Calculated properties

With ωB97M-V//ωB97X-D3(BJ), we obtain for the gas-phase dissociative electron attachment e⁻ + 2-C5F8 → CF3CCCF2⁻ + CF3 (parent molecule: octafluoro-2-pentyne) (remark: not checked against measurements) a thermochemical threshold energy at 0 K of 1.37 eV.
Calculations on the gas-phase ion-pair formation e⁻ + V(OiPr) → V⁺ + OiPr⁻ + e⁻ with r²SCAN-D4//ωB97X-D3(BJ) (remark: not checked against measurements) yield a thermochemical threshold energy at 0 K of 9.15 eV.
With PBE0-D3(BJ)//ωB97X-D3(BJ), we obtain for the WF⁺ + OH + 2e⁻ channel in electron ionization of gas-phase WF(OH) (remark: not checked against measurements; a ground state's spin is unsure) a thermochemical threshold energy at 0 K of 13.14 eV.
Calculations on the gas-phase dissociative ionization e⁻ + GaH(NEtMe) → Ga(NEtMe) + H⁺ + 2 e⁻ with PBE0-D3(BJ)//ωB97X-D3(BJ) (remark: not checked against measurements) yield a thermochemical threshold energy at 0 K of 14.93 eV.
Calculations on the gas-phase ion-pair formation e⁻ + (CF3)2C=CH2 → CF3CCH2⁻ + CF3⁺ + e⁻ (parent molecule: hexafluoroisobutene) with B2GP-PLYP-D3(BJ)//ωB97X-D3(BJ) (remark: not checked against measurements) yield a thermochemical threshold energy at 0 K of 11.66 eV.
Calculations on the gas-phase ion-pair formation e⁻ + CF3COOH → CF3⁻ + HOCO⁺ + e⁻ (parent molecule: trifluoroacetic acid) with CCSD(T)//ωB97X-D3(BJ) (remark: not checked against measurements) yield a thermochemical threshold energy at 0 K of 10.13 eV.
With B2GP-PLYP-D3(BJ)//ωB97X-D3(BJ), we obtain for the gas-phase dissociative ionization e⁻ + Cr(OH) → Cr⁺ + OH + 2 e⁻ (remark: not checked against measurements) a thermochemical threshold energy at 0 K of 10.31 eV.
Calculations on the gas-phase dissociative electron attachment e⁻ + n-C5H12 → nBu⁻ + CH3 (parent molecule: pentane) with PBE0-D3(BJ)//ωB97X-D3(BJ) (remark: not checked against measurements) yield a thermochemical threshold energy at 0 K of 3.83 eV.
With PBE0-D3(BJ)//ωB97X-D3(BJ), we obtain for F⁻ formation from gaseous CFBrI₂ by electron-induced ion-pair dissociation, leaving CBrI₂⁺ (remark: not checked against measurements) a thermochemical threshold energy at 0 K of 8.51 eV.
With ωB97M-V//ωB97X-D3(BJ), we obtain for the gas-phase ion-pair formation e⁻ + GeCl(OH)3 → GeCl(OH)2⁺ + OH⁻ + e⁻ (remark: not checked against measurements) a thermochemical threshold energy at 0 K of 10.58 eV.
Calculations on the BO⁻ + H dissociation channel of electron attachment to an isolated B(O)H molecule with r²SCAN-D4//ωB97X-D3(BJ) (remark: not checked against measurements) yield a thermochemical threshold energy at 0 K of 2.25 eV.
Calculations on O⁻ formation from gaseous MnOCl by electron-induced ion-pair dissociation, leaving MnCl⁺ with ωB97M-V//ωB97X-D3(BJ) (remark: not checked against measurements; spin-contaminated) yield a thermochemical threshold energy at 0 K of 10.33 eV.
With B2GP-PLYP-D3(BJ)//ωB97X-D3(BJ), we obtain for the gas-phase dissociative electron attachment e⁻ + SeH(tBu) → Se(tBu)⁻ + H (remark: not checked against measurements) a thermochemical threshold energy at 0 K of 1.29 eV.
With ωB97M-V//ωB97X-D3(BJ), we obtain for the gas-phase dissociative electron attachment e⁻ + RuMe(CO)2 → Ru(CO)2⁻ + CH3 (remark: not checked against measurements; unsure, as CCSD(T) disagrees) a thermochemical threshold energy at 0 K of 1.12 eV.
Calculations on the gas-phase electron-impact dissociative ionization GeBr₃I + e⁻ → I⁺ + GeBr₃ + 2e⁻ with PBE0-D3(BJ)//ωB97X-D3(BJ) (remark: not checked against measurements) yield a thermochemical threshold energy at 0 K of 12.76 eV.
With B2GP-PLYP-D3(BJ)//ωB97X-D3(BJ), we obtain for the gas-phase dissociative electron attachment e⁻ + MoCl(NCMe) → MoCl⁻ + MeCN (NCMe: acetonitrile) (remark: not checked against measurements; a ground state's spin is unsure) a thermochemical threshold energy at 0 K of 0.38 eV.
Calculations on the RuO₃⁻ + O dissociation channel of electron attachment to an isolated RuO₄ molecule with CCSD(T)//ωB97X-D3(BJ) (remark: not checked against measurements; a large triples correction) yield a thermochemical threshold energy at 0 K of 1.09 eV.
With B2GP-PLYP-D3(BJ)//ωB97X-D3(BJ), we obtain for the gas-phase dissociative electron attachment e⁻ + ReO3(OMe) → ReO3⁻ + OCH3 (remark: not checked against measurements) a thermochemical threshold energy at 0 K of 1.00 eV.
Calculations on the gas-phase dissociative electron attachment e⁻ + ZnCl(NEt2) → Zn(NEt2) + Cl⁻ with PBE0-D3(BJ)//ωB97X-D3(BJ) (remark: not checked against measurements) yield a thermochemical threshold energy at 0 K of 1.09 eV.
Calculations on the gas-phase dissociative electron attachment e⁻ + BF3 → BF2 + F⁻ with ωB97M-V//ωB97X-D3(BJ) (remark: not checked against measurements) yield a thermochemical threshold energy at 0 K of 4.00 eV.
With ωB97M-V//ωB97X-D3(BJ), we obtain for the gas-phase ion-pair formation e⁻ + SbH2(tBu) → SbH(tBu)⁺ (rearranged) + H⁻ + e⁻ (remark: not checked against measurements) a thermochemical threshold energy at 0 K of 9.56 eV.
Calculations on the gas-phase dissociative ionization e⁻ + CaCl → Ca + Cl⁺ + 2 e⁻ with B2GP-PLYP-D3(BJ)//ωB97X-D3(BJ) (remark: not checked against measurements) yield a thermochemical threshold energy at 0 K of 17.01 eV.
With PBE0-D3(BJ)//ωB97X-D3(BJ), we obtain for the gas-phase dissociative ionization e⁻ + GeH3Ph → GeH3 + Ph⁺ + 2 e⁻ (remark: not checked against measurements) a thermochemical threshold energy at 0 K of 11.86 eV.
With ωB97M-V//ωB97X-D3(BJ), we obtain for the gas-phase dissociative ionization e⁻ + Cu(nacnac)(CO) → Cu(CO)⁺ + nacnac + 2 e⁻ (nacnac: N,N'-dimethyl-2,4-pentanediiminato) (remark: not checked against measurements) a thermochemical threshold energy at 0 K of 10.83 eV.